DFT results

Compound & Case & Method & Remark & Result \\
\hline
gas-phase dissociative electron attachment e⁻ + BMe2(OH) → BMe2 + OH⁻ & - & PBE0-D3(BJ)//ωB97X-D3(BJ) & not checked against measurements & thermodynamic threshold (T = 0 K) 4.62 eV \\
gas-phase silylation Ru(C2H5)Cp(CO)2 + SiH4 → Ru(SiH3)Cp(CO)2 + C2H6 & - & ωB97M-V//ωB97X-D3(BJ) & not checked against measurements & 298 K reaction enthalpy -124.5 kJ/mol; ΔGr at 1 bar and 100 °C -127.6 kJ/mol; ΔGr at 1 bar and 200 °C -128.4 kJ/mol; ΔGr at 1 bar and 300 °C -129.2 kJ/mol; ΔGr at 1 bar and 400 °C -129.9 kJ/mol \\
O(2×1)/Mo(110) with threefold-hollow adsorption at θ_O = 0.5 & S atom (bonded to H and C, and to Mo of the surface; donating an H bond to O) of intact adsorbed MeSH, surface concentration Γ = 0.89 nm⁻² & r2SCAN+rVV10 & at best metastable, as a reacted form is lower & S–H bond length 1.35 Å; S–C bond length 1.81 Å; S–Mo bond length to the surface 2.58 Å; H···A contact length of the donated hydrogen bond (A = O) 2.21 Å; z coordinate relative to the highest non-hydrogen atom of the slab without adsorbate 1.4 Å \\
amorphous InGaZnO4 of low density (5.53 g/cm³) & Ga atom (bonded to 4 O; 3.11 Å from the defect) at an O vacancy holding two H (charge 0; as two H on metals; the missing O was bonded to 2 In and 2 Zn; nearest metals In at 2.0 Å, Zn at 2.2 Å, In at 2.3 Å, Zn at 2.5 Å and Zn at 3.5 Å) & HSE06 on r2SCAN geometries & such values missed their lab check; a learned potential made the glass & gallium-71 quadrupolar coupling C_Q 20.8 MHz \\
a-Si₃N₄ slab terminated by NH₂ (4.3 nm⁻²) and NH (4.3 nm⁻²) & reaction APTES → C9H22NO3Si* + H* (by N-H scission, opening one of the surface's Si-N bonds; APTES = (3-aminopropyl)triethoxysilane), lateral cell area: 1.16 nm² & r2SCAN+rVV10 & not checked against measurements; its edge-sharing tetrahedra may be unusually reactive; one patch of a glass that a learned potential made; the slab has a lower form & annealed-surface reaction energy, separated reactants to adsorbed products -1.22 eV \\
isolated neutral Kr–Nb atom pair & zero of energy at infinitely separated atoms, lowest electronic state obtained & scalar-relativistic CCSD(T) & not checked against measurements & interatomic potential at 1.5 Å 27.93 eV; interatomic potential at 1.6 Å 19.11 eV; interatomic potential at 1.8 Å 8.927 eV; interatomic potential at 2 Å 3.868 eV; interatomic potential at 2.2 Å 1.535 eV; interatomic potential at 2.4 Å 0.525 eV \\
fluorinated monoclinic HfO2(-111), with 18.3 F per nm² & one impact of a neutral 25 eV H atom, incident along the normal, on a line that passes 1.14 Å from F 1.0 Å above the top and 1.30 Å from Hf 0.5 Å below the top, slab at 0 K, at the moment of the greatest force on the projectile & r2SCAN molecular dynamics & the slab is thin for this impact; one trajectory, not a mean & depth of the incident particle beneath the highest host atom (negative when above) 4.99 Å \\
gas-phase reaction SnMe3(O2CH) → SnHMe3 + CO2 & - & transition-state theory on ωB97M(2)//PBE0-D3(BJ) & not checked against measurements & lg(k∞/s⁻¹) at T = 200 °C -6.0; lg(k∞/s⁻¹) at T = 300 °C -2.6; lg(k∞/s⁻¹) at T = 400 °C -0.3 \\